Simulation summary

HSE06 + SOC run on Zn0.1875Cd0.8125S/In0.1875Al0.8125As on InP(110) (remark: this method failed a lab check: barrier for electrons) finished: Ec(In₀.₁₈₇₅Al₀.₈₁₂₅As) - Ec(Zn₀.₁₈₇₅Cd₀.₈₁₂₅S) = 0.841 eV
HSE06 + SOC run on Ge/Si, (110) orientation, at the in-plane lattice constant of Si₀.₅Ge₀.₅ finished: Ec(Si) - Ec(Ge) = -0.392 eV, Ev(Ge) - Ev(Si) = 0.819 eV, calculated band gap Eg of Ge = 0.548 eV, calculated band gap Eg of Si = 0.975 eV; vs measured: the interface of Si with Ge: conduction band offset = 0.24 eV (in size, 298 K, n-Ge on p-Si heterojunction, capacitance-voltage), valence band offset = 0.4 eV (Ge's edge is the higher, (111) face, thin Si overlayer on (111) Ge, probably not pseudomorphic, photoemission spectroscopy)
HSE06 + SOC run on GaP/AlAsP (P content 75%), (001) orientation, at the in-plane lattice constant of GaP finished: Ec(AlAs₀.₂₅P₀.₇₅) - Ec(GaP) = -0.607 eV, Ev(GaP) - Ev(AlAs₀.₂₅P₀.₇₅) = 0.364 eV, calculated band gap Eg of GaP = 2.22 eV, calculated band gap Eg of AlAs₀.₂₅P₀.₇₅ = 1.98 eV
HSE06 + SOC run on CdZnO (Cd content 12.5%)/ZnO, (10−10) orientation, at the in-plane lattice constant of GaN finished: Ec(ZnO) - Ec(Cd₀.₁₂₅Zn₀.₈₇₅O) = 0.284 eV, calculated band gap Eg of Cd₀.₁₂₅Zn₀.₈₇₅O = 2.13 eV, calculated band gap Eg of ZnO = 2.47 eV
HSE06 + SOC run on Hg₀.₃₁₂₅Mg₀.₆₈₇₅S₀.₈₇₅Te₀.₁₂₅/CdSTe (Te content 6.25%), (001) orientation, at the in-plane lattice constant of InP finished: Ec(CdS₀.₉₃₇₅Te₀.₀₆₂₅) - Ec(Hg₀.₃₁₂₅Mg₀.₆₈₇₅S₀.₈₇₅Te₀.₁₂₅) = -0.290 eV, Ev(Hg₀.₃₁₂₅Mg₀.₆₈₇₅S₀.₈₇₅Te₀.₁₂₅) - Ev(CdS₀.₉₃₇₅Te₀.₀₆₂₅) = -0.000659 eV, calculated band gap Eg of Hg₀.₃₁₂₅Mg₀.₆₈₇₅S₀.₈₇₅Te₀.₁₂₅ = 2.08 eV, calculated band gap Eg of CdS₀.₉₃₇₅Te₀.₀₆₂₅ = 1.79 eV
HSE06 + SOC run on Al₀.₇₅Ga₀.₂₅As₀.₃₁₂₅P₀.₆₈₇₅/InAlP (In content 25%), (110) orientation, at the in-plane lattice constant of GaP finished: Ec(In₀.₂₅Al₀.₇₅P) - Ec(Al₀.₇₅Ga₀.₂₅As₀.₃₁₂₅P₀.₆₈₇₅) = -0.131 eV, Ev(Al₀.₇₅Ga₀.₂₅As₀.₃₁₂₅P₀.₆₈₇₅) - Ev(In₀.₂₅Al₀.₇₅P) = 0.102 eV, calculated band gap Eg of Al₀.₇₅Ga₀.₂₅As₀.₃₁₂₅P₀.₆₈₇₅ = 1.87 eV, calculated band gap Eg of In₀.₂₅Al₀.₇₅P = 1.84 eV
HSE06 + SOC run on In0.5Ga0.5P/GaAs on AlP0.75Sb0.25(001) finished: Ec(GaAs) - Ec(In₀.₅Ga₀.₅P) = -0.169 eV, Ev(In₀.₅Ga₀.₅P) - Ev(GaAs) = -0.463 eV, calculated band gap Eg of In₀.₅Ga₀.₅P = 1.95 eV, calculated band gap Eg of GaAs = 1.32 eV; vs measured: the interface of Ga0.5In0.5P with GaAs: conduction band offset = 221 meV (Ga0.5In0.5P's edge is the higher, film, lattice-matched, from well depth fitted to low-temperature absorption spectrum, infrared intersubband absorption), valence band offset = 262 meV (GaAs's edge is the higher, film, lattice-matched, from band gap difference of 483 meV minus measured conduction band offset, infrared intersubband absorption)
HSE06 + SOC run on In₀.₅₆₂₅Al₀.₃₇₅Ga₀.₀₆₂₅As/InP, (001) orientation, at the in-plane lattice constant of InP finished: Ec(InP) - Ec(In₀.₅₆₂₅Al₀.₃₇₅Ga₀.₀₆₂₅As) = -0.0445 eV, Ev(In₀.₅₆₂₅Al₀.₃₇₅Ga₀.₀₆₂₅As) - Ev(InP) = 0.257 eV, calculated band gap Eg of In₀.₅₆₂₅Al₀.₃₇₅Ga₀.₀₆₂₅As = 1.17 eV, calculated band gap Eg of InP = 1.38 eV
HSE06 + SOC run on InGaP (In content 56.25%)/In₀.₄₃₇₅Ga₀.₅₆₂₅As₀.₈₇₅P₀.₁₂₅, (001) orientation, at the in-plane lattice constant of GaP₀.₅Sb₀.₅ finished: Ec(In₀.₄₃₇₅Ga₀.₅₆₂₅As₀.₈₇₅P₀.₁₂₅) - Ec(In₀.₅₆₂₅Ga₀.₄₃₇₅P) = -0.376 eV, Ev(In₀.₅₆₂₅Ga₀.₄₃₇₅P) - Ev(In₀.₄₃₇₅Ga₀.₅₆₂₅As₀.₈₇₅P₀.₁₂₅) = -0.380 eV, calculated band gap Eg of In₀.₅₆₂₅Ga₀.₄₃₇₅P = 1.63 eV, calculated band gap Eg of In₀.₄₃₇₅Ga₀.₅₆₂₅As₀.₈₇₅P₀.₁₂₅ = 0.876 eV
HSE06 + SOC run on GaAs/InGaAs (In content 6.25%), (001) orientation, at the in-plane lattice constant of In₀.₀₆₂₅Ga₀.₉₃₇₅As finished: Ec(In₀.₀₆₂₅Ga₀.₉₃₇₅As) - Ec(GaAs) = -0.0775 eV, Ev(GaAs) - Ev(In₀.₀₆₂₅Ga₀.₉₃₇₅As) = 0.00723 eV, calculated band gap Eg of GaAs = 1.24 eV, calculated band gap Eg of In₀.₀₆₂₅Ga₀.₉₃₇₅As = 1.17 eV
HSE06 + SOC run on GaAsSb (Sb content 62.5%)/In₀.₃₇₅Al₀.₃₁₂₅Ga₀.₃₁₂₅As, (001) orientation, at the in-plane lattice constant of GaAs₀.₃₇₅Sb₀.₆₂₅ finished: Ec(In₀.₃₇₅Al₀.₃₁₂₅Ga₀.₃₁₂₅As) - Ec(GaAs₀.₃₇₅Sb₀.₆₂₅) = -0.162 eV, Ev(GaAs₀.₃₇₅Sb₀.₆₂₅) - Ev(In₀.₃₇₅Al₀.₃₁₂₅Ga₀.₃₁₂₅As) = 0.562 eV, calculated band gap Eg of GaAs₀.₃₇₅Sb₀.₆₂₅ = 0.616 eV, calculated band gap Eg of In₀.₃₇₅Al₀.₃₁₂₅Ga₀.₃₁₂₅As = 1.02 eV
HSE06 + SOC run on In₀.₁₈₇₅Al₀.₂₅Ga₀.₅₆₂₅N/GaN, (0001) orientation, at the in-plane lattice constant of GaN finished: Ec(GaN) - Ec(In₀.₁₈₇₅Al₀.₂₅Ga₀.₅₆₂₅N) = 0.218 eV, calculated band gap Eg of In₀.₁₈₇₅Al₀.₂₅Ga₀.₅₆₂₅N = 3.03 eV, calculated band gap Eg of GaN = 3.22 eV